DFT results

Formula	Space group	Functional	Calculated lowest direct bandgap [eV]	experimental value
half-Heusler LiZnAs	F-43m	HSE06	1.59	band gap 1.5 eV (direct)